Ba2Ag2NiO2Se2 (I4/mmm), (105) surface, ending in half a plane of O over Ag / DFT-r2SCAN / occupied surface-state energy relative to the VBM: 0.27 eV / directionally averaged tensile surface stress: -0.4 N/m
Gd4Zr3O12 (P-1), (111) surface, ending in O over O and O / DFT-r2SCAN / occupied surface-state energy relative to the VBM: 0.25 eV / directionally averaged tensile surface stress: 3.0 N/m
Ca2B6O11 (010) (P21/c), O termination above Ca, O and BO / DFT-r2SCAN / occupied surface-state energy relative to the VBM: 0.36 eV / energy separation of unfilled surface states below the conduction-band bottom: 0.48 eV / directionally averaged tensile surface stress: 0.3 N/m
RbNaTiO3 (010) (C2/c), Rb termination above O / DFT-r2SCAN / occupied surface-state energy relative to the VBM: 0.13 eV / directionally averaged tensile surface stress: 0.5 N/m
MgAlCrO4 spinel (110) (Imma), half a layer of Mg termination above AlCrO4 / r2SCAN+U / occupied surface-state energy relative to the VBM: 0.22 eV / energy separation of unfilled surface states below the conduction-band bottom: 0.93 eV / directionally averaged tensile surface stress: 1.4 N/m
layered perovskite NaYTiO4 (011) (Pbcm), 2 O termination above Na2Y2Ti2O4 / DFT-r2SCAN / occupied surface-state energy relative to the VBM: 0.14 eV / directionally averaged tensile surface stress: 0.9 N/m
β-K2SO4-type Rb2CoCl4 (101), 2 Cl termination above Rb / r2SCAN+U+rVV10 / occupied surface-state energy relative to the VBM: 0.52 eV / energy separation of unfilled surface states below the conduction-band bottom: 0.15 eV / directionally averaged tensile surface stress: 0.0 N/m
NiMnF6 (0001) (R-3), half a layer of Ni termination above 3 F / r2SCAN+U / occupied surface-state energy relative to the VBM: 0.64 eV / directionally averaged tensile surface stress: -0.8 N/m